Calculated properties

When Os2TbSi2(001) surface [I4/mmm, no. 139] (another cut) is calculated with DFT-r2SCAN, the surface energy is 1.8 J/m2.
We ran DFT-PBE on Sn4Ir4Sr3(110) surface [I-43m, no. 217] and found that its surface energy is 1.0 J/m2.
We ran DFT-r2SCAN on RuLi2Ge(110) surface [F-43m, no. 216] and found that its surface energy is 1.1 J/m2.
When AuBaSi(11-21) surface [P-6m2, no. 187] is calculated with DFT-PBE, the surface energy is 0.7 J/m2.
We ran DFT-r2SCAN on RhCoO3(10-14) surface [R-3, no. 148] (no spin) and found that its surface energy is 2.2 J/m2.
When SnTcW2(111) surface [Fm-3m, no. 225] is calculated with r²SCAN+rVV10, the surface energy is 1.3 J/m2.
When half-Heusler SnCuMg(110) surface is calculated with DFT-r2SCAN, the surface energy is 1.0 J/m2.
We ran DFT-PBE on AlB2-type zirconium diboride(11-20) surface and found that its surface energy is 3.5 J/m2.
We ran DFT-PBE on AgPt7Mg(0001) surface [P312, no. 149] and found that its surface energy is 1.1 J/m2.
We ran DFT-PBE on Th2BaN3(0001) surface [P-3m1, no. 164] and found that its surface energy is 0.7 J/m2.
When Co2BaSi2(001) surface [I4/mmm, no. 139] (no spin) is calculated with DFT-PBE, the surface energy is 0.8 J/m2.
When the (11-20) surface of Hf3Cu3Sn3Sb [R3c] (another cut) is calculated with DFT-r2SCAN, the surface energy is 1.2 J/m2.
We ran DFT-r2SCAN on IrRe(100) surface [Pmma, no. 51] and found that its surface energy is 3.1 J/m2.
We ran DFT-r2SCAN on TlAcSi(105) surface [Imma, no. 74] and found that its surface energy is 0.6 J/m2.
When body-centered cubic thorium(110) surface is calculated with DFT-r2SCAN, the surface energy is 1.0 J/m2.
When InMgF3(211) surface [Pm-3m, no. 221] is calculated with r²SCAN+rVV10, the surface energy is 0.6 J/m2.